rhombohedral ordered Sc$_{0.6}$Al$_{0.4}$N (R$\bar{3}$m, rhombohedral)
functional: CHGNet 0.3.0+D3(BJ) (machine-learned potential)
remark: without LO-TO splitting
highest phonon wavenumber at q = 0 (without LO–TO splitting): 704 cm⁻¹

monoclinic Ba$_3$Sr$_2$SnS$_6$ (C2, monoclinic)
functional: r2SCAN
remark: without LO-TO splitting
highest phonon wavenumber at q = 0 (without LO–TO splitting): 242 cm⁻¹

HfZnGa2 (P4/mmm)
functional: LDA
mean density of states in a window of roughly ±0.2 eV centred on E$_F$: 0.298 states/eV per atom
Fermi-surface average of v$_F$: 7.868 10⁵ m/s
Voigt–Reuss–Hill shear modulus: 74.92 GPa
aggregate Young's modulus Y (VRH): 187.8 GPa
C11: 216.8 GPa
C12: 76.43 GPa

rhombohedral ordered Sn$_{0.2}$Ge$_{0.1}$Si$_{0.7}$ (R3m, rhombohedral)
functional: HISS
theoretical smallest direct gap: 1.087 eV